First-principles data

Formula, Symmetry, Functional, Ionization energy [eV]
calcium pyrotantalate(001) surface, P21, r²SCAN, 6.43
NaSbTe2(10-14) surface, R-3m, r²SCAN+rVV10, 4.71